Simulation summary

Formula  System  Method  Remark  Onset of the O K-edge absorption (where the cross-section reaches 0.25 Mb) [eV]  Centroid of the O K-edge absorption (over 528 to 548 eV) [eV]  Peak energy of the O K-edge absorption (1st of 2 peaks) [eV]  Peak energy of the O K-edge absorption (2nd of 2 peaks) [eV]
amorphous InGaZnO4 of low density (5.24 g/cm³)  O atom (of a hydroxyl; neighbours In at 2.22 Å (which has 5 O), In at 2.25 Å (6 O), In at 2.30 Å (5 O); H at 0.969 Å; 0.97 Å from the defect) at interstitial H (charge +1; as a hydroxyl; nearest metals In at 2.6 Å, In at 2.7 Å, In at 2.7 Å, Zn at 2.7 Å and Zn at 3.6 Å), 1 eV broadening, energy scale calibrated to ZnO's measured peak  r2SCAN with a full core hole  such values missed their lab check; a learned potential made the glass  533.42  539.21  535.2  539.8